Computed values

Ti3AuIn2 (space group P4/mmm) was studied in r²SCAN, where its magnetic moment equals 0.14 μ_B/atom. potassium aluminum bromide (KAl2Br8) (space group P-1, #2) was studied in r2SCAN+rVV10, where its magnetic moment equals 0.00 μ_B/atom. lanthanum gadolinium hafnium oxide (La3GdHf4O14) (space group R-3m, #166) was studied in r²SCAN, where its magnetic moment equals 0.32 μ_B/atom. sodium manganese indium chloride (NaMnIn2Cl5) (space group Cmc21, #36) was studied in r2SCAN+U+rVV10, where its magnetic moment equals 0.00 μ_B/atom.